First-principles data

crystal; symmetry; case; theory; result
Mn3 O6 W1; R-3, #148; -; r2SCAN; net moment 0.00 μB/atom
Sn4 Ti6 Zr1; P6₃/mmc, #194; -; r2SCAN+rVV10; net moment 0.07 μB/atom
As1 Cu8; I4/mmm, #139; -; r2SCAN; net moment 0.00 μB/atom
Ge1 Nb1 Zr1; Pnma, #62; -; r2SCAN; "density 7.64 g/cm³; energy above competing phases 14 meV/atom; cohesive energy 6.10 eV/atom; states at Fermi level 0.51 per eV per atom"
Ca2 Cu2 Mg1; C2/c, #15; -; r2SCAN; energy of formation -0.10 eV/atom
Ba3 Ir2 O7; I4/mmm, #139; -; r2SCAN; energy of formation -1.97 eV/atom
Ga1 O3 Sc1; C2/m, #12; neutral oxygen-site vacancy; HSE06; change of the net moment by a vacancy 0.00 μB
O7 S1 Te2; Pmn2₁, #31; -; G₀W₀@r2SCAN; calculated band gap by G0W0 5.78 eV